crystal & case & functional & remark & ²⁹Si isotropic hyperfine coupling constant [MHz] & anisotropic HF interaction constant b for ²⁹Si (defined by A∥ = a + 2b) [MHz] \\
\hline
c-silicon & Zn–Na defect pair (Zn(Si)–Na(i)), charge 0, spin 1/2, about Cs symmetry, nucleus: Si with 4 Si at 2.35 to 2.36 Å, 6.05 Å from the atom with the most spin & r2SCAN on HSE06 geometries & probably depends on the cell's size; the isotropic part lacks core polarization & -8.56 & -3.59 \\
4H-silicon carbide & vanadium replacing Si complexed with a C vacancy defect, 4H polytype, charge 0, spin 1/2, on the hexagonal site of C and the hexagonal site of Si, about Cs symmetry, nucleus: Si with 4 C at 1.87 to 1.90 Å, 3.13 Å from the atom with the most spin, mean of 4 alike & r2SCAN on HSE06 geometries & the isotropic part lacks core polarization & -21.3 & -0.90 \\